When SbAlPAs (Cm, No. 8) is calculated with r²SCAN, the crystallographic density D_x is 4.251 g/cc, the ⟨d_NN⟩ is 2.462 angstrom, the lattice parameter along the a axis is 19.71 angstrom, the length of lattice vector b is 3.960 angstrom, the c is 8.223 angstrom and the interaxial angle β in the conventional cell is 111.6 °.
We ran r²SCAN on GaPd₂ (C2/m, No. 12) and found that its ⟨d_NN⟩ (Ga site, 12-fold coordination) is 2.799 angstrom.
When Ni₂PtCo₃W₂ (Pmm2, No. 25) (+1.5% strain applied along the [001] axis) is calculated with N12, the average volume per atom is 12.1 Å³/atom.
When AlCsTe₂ (C2/c, No. 15) is calculated with SevenNet-l3i5 (machine-learned potential), the modulus of rigidity (Hill average) is 3.07 GPa, the Hill-averaged Young's modulus is 8.12 GPa, the ν (Hill average) is 0.321, the polycrystalline P-wave velocity is 1.726 km/s, the polycrystalline transverse sound velocity is 0.887 km/s and the θ_D from elastic constants is 83.72 K.
When Mg3Sc2O6 (R3m) is calculated with HSE, the θ_D from elastic constants is 640.2 K.
When Ag₂KRbCl₆ (P1̄, No. 2) (at 8 gigapascals) is calculated with GGA-PBEsol, the refractive index at 589 nm is 1.004, the extinction coefficient at 589 nm is 0.739, the refractive index at 193 nm is 2.194 and the extinction coefficient at 193 nm is 0.614.
When WNb₂MoSe₈ (Pmm2, No. 25) is calculated with rVV10 (remark: without LO-TO splitting), the highest Γ-point phonon frequency is 300 cm-1.
We ran r²SCAN on CuW₄MoTa₆ (Imm2, No. 44) and found that its crystallographic density D_x is 16.57 g/cc, its ⟨d_NN⟩ is 2.767 angstrom, its lattice parameter along the a axis is 4.525 angstrom, its length of lattice vector b is 6.422 angstrom, its c is 13.66 angstrom and its ⟨d_NN⟩ (Cu site, 8-fold coordination) is 2.791 angstrom.
We ran r²SCAN on In₄Cu₄AgPd₃ (P3m1, No. 156) and found that its theoretical VBM–CBM gap is 0.00 eV.
When Ca2Al3GaTe8 (C2) is calculated with r²SCAN, the electron effective mass m* is 2.04 m₀.
When Al₄Ga₃P₆As (R3m, No. 160) ((0001) in-plane biaxial strain of +3.6%, no out-of-plane cell relaxation) is calculated with GGA-PBEsol, the theoretical VBM–CBM gap is 1.08 eV.
When BiAgS (P1, No. 1) (at 8 gigapascals) is calculated with BEEF-vdW, the average volume per atom is 21.6 Å³/atom.